With HSE06+SOC, we obtain for the AlxGa1−xN (x = 0.4375)/AlN heterojunction, strained to AlN (10−10) a conduction band offset Ec(AlN) − Ec(Al0.4375Ga0.5625N) of 0.779 eV, a calculated band gap Eg of Al0.4375Ga0.5625N of 4.33 eV and a calculated band gap Eg of AlN of 5.64 eV. With r2SCAN+rVV10, we obtain for P-3m1 Li2CeP2(0001) on R-3m RbTbSe2(0001) a work of interfacial separation of 0.285 J m-2, a shortest interatomic distance across the interface of 3.18 Å and an interface dipole potential of 1.42 eV. With r2SCAN+rVV10, we obtain for LaCuO3(01-12) deposited on VFeSb(110) (remark: this method failed a lab check: work of separation) a work of interfacial separation of 4.75 J m-2. With r2SCAN+rVV10 with HSE06 band edges, we obtain for Im-3m Na(110) on Pnma GdAlO3(100) (remark: this method failed a lab check: a barrier's change between two metals on one substrate; 4f levels left out) an electron injection barrier of 1.82 eV and a hole injection barrier of 5.02 eV. With r2SCAN+rVV10, we obtain for Nb4N5(100) deposited on InN(0001)B, lattice match 2 a shortest interatomic distance across the interface of 1.83 Å and an interface dipole potential of -1.83 eV. With r2SCAN+rVV10, we obtain for the CuZn(110)/β-gallia-structured Al2O3(100) interface (remark: this method failed a lab check: a work of adhesion's change between two substrates) a work of separation (WoS) of 0.450 J m-2, an adhesion energy Wad (capped at twice the metal's surface energy) of 0.446 J m-2 and a Young contact angle θY of 136 degrees. Calculations on 1L-MoTe2/1L-HfS2 with r2SCAN+rVV10 with HSE06 band edges yield a conduction band offset Ec(MoTe2) − Ec(HfS2) of 1.04 eV. Calculations on BeS(111)A covered by PbTi3O7(001), lattice match 2 with r2SCAN+rVV10 with HSE06 band edges yield a valence band offset Ev(PbTi3O7) − Ev(BeS) of -0.825 eV and a conduction band offset Ec(PbTi3O7) − Ec(BeS) of -1.62 eV. With r2SCAN+rVV10, we obtain for Fm-3m Pt(110) on P4/mcc NbTe4(100), fit 3 a work of interfacial separation of 2.11 J m-2, a shortest interatomic distance across the interface of 2.50 Å and a CPD of 0.549 eV. Calculations on HoN(100) deposited on cubic SrZrO3(110) with r2SCAN+rVV10 yield a work of interfacial separation of 1.52 J m-2, a shortest interatomic distance across the interface of 2.14 Å and an interface dipole potential of -0.689 eV. Calculations on Im-3m Nb(110) on F-43m AlP(110) with r2SCAN+rVV10 (remark: this method failed a lab check: work of separation) yield a work of interfacial separation of 2.77 J m-2. With r2SCAN+rVV10 with HSE06 band edges, we obtain for ZrS3(001) covered by NaHoS2(10-14) (remark: 4f levels left out) a valence band offset Ev(NaHoS2) − Ev(ZrS3) of 1.04 eV and a conduction band offset Ec(NaHoS2) − Ec(ZrS3) of 2.18 eV. With r2SCAN+rVV10, we obtain for Fm-3m Ag(111) on Imma BaAg2(011) a work of interfacial separation of 1.47 J m-2, a shortest interatomic distance across the interface of 2.73 Å and a CPD of 2.21 eV. Calculations on O1 Sc6 Sn2 (Fm-3m, no. 225) with r2SCAN (remark: the crystal is unstable) yield a −ΔE for reaction with Mg(s) of 0.63 eV per Mg atom. With r2SCAN+rVV10, we obtain for ZrB12(111) deposited on TlSbTe2(0001) a shortest interatomic distance across the interface of 2.54 Å and an interface dipole potential of 2.08 eV. With r2SCAN+rVV10, we obtain for Cs(111) deposited on SrAgP(0001) a shortest interatomic distance across the interface of 3.59 Å and an interface dipole potential of 0.443 eV.